Computed values

Compound & Space group & System & Theory & Remark & Number of vacant Si sites left & Number of atoms left out of place (interstitial, shifted or on another element's site) & Number of atoms that took a like atom's site & Final distance of the struck atom from its site [Å] \\
\hline
cubic Si & Fd$\bar{3}$m & primary knock-on silicon atom, PKA bonded to 4 Si, 144-atom supercell, T = 0 K, recoil about 3° off [110] and 37° from the direction to a bonded neighbor, impact parameter 0.2 Å with the Si atom 3.8 Å ahead, single trajectory at a PKA energy of 14.3 eV & r²SCAN molecular dynamics & from the last frame, without relaxing & 1 & 1 & 1 & 4.7 \\